First-principles data

At the r2SCAN level, TaMo5 (P2/m) (-1% uniaxial strain along [100]) shows a cell parameter a of 4.438 angstrom, a cell parameter along the b axis of 4.510 angstrom, a lattice constant c of 5.263 angstrom, a density of 11.49 g/cm³, an avg. NN distance r<sub>NN</sub> of 2.719 angstrom and a shortest center-to-vertex distance in the Ta coordination polyhedron of 2.743 angstrom. According to HSE06, Cs<sub>2</sub>K<sub>2</sub>ZnP<sub>2</sub> (#166) (+1.5% biaxial strain in the (11-20) plane, other dimensions held) has a theoretical lowest direct bandgap of 1.776 eV. At the WC level, Y<sub>3</sub>Cu<sub>2</sub>Ag (#123) shows an average DOS within approximately ±0.2 eV of the Fermi level of 0.580 states/eV per atom. At the PBEsol level, Tl<sub>4</sub>As<sub>3</sub>Bi (#38) (remark: without LO-TO splitting) shows a highest-frequency Γ mode without LO–TO splitting of 175 1/cm.